Computed values

Task: estimate the DFT (r2SCAN) result for B27 SiTi.
Answer: atomic volume 15 Å^3/atom

Q: What does PBE+D3(BJ) give for NaMgAs (P4/nmm) (+2.4% biaxial strain in the (001) plane, other dimensions held)?
A: The E_strained − E_unstrained is 7.598 meV per atom and the average in-plane stress (tensile positive) is 2.019 GPa.

Task: estimate the DFT (LDA) result for ordered In₀.₅Al₀.₅ScO₃ (R3, no. 146).
Answer: direction-averaged hole mass mh (harmonic mean) 1.769 m0

Q: What does DFT (r2SCAN) give for Hf₂KO₆Sc (Amm2, no. 38) (P = 10 GPa)?
A: The atomic volume is 13 Å^3/atom.